{"compound": "Zr3Ge2SiN8", "space_group": "Imm2", "system": "neutral V_Ge, vs. pure elements, 28 atoms/cell", "method": "HSE06 hybrid DFT", "remark": "doubtful: it includes the strain energy of another functional's geometry", "E_form [eV]": 2.90}
{"compound": "AlInScY", "space_group": "P4mm", "system": "neutral Y_In, vs. pure elements, 32 atoms/cell", "method": "PET-MAD-S 1.6 (machine-learned potential)", "E_form [eV]": 1.23}